First-principles data

| Compound | System | Functional | Remark | Shortest bond from adsorbate F to surface Ta [Å] |
|---|---|---|---|---|
| F2 on the clean Ta-terminated (0001) surface of θ-TaN | coverage 1.12 per nm², reacted: split into 2 × F (on Ta), 1 F-F bond opened | rev-vdW-DF2 | the surface is metastable, as it has a lower form | 2.19 |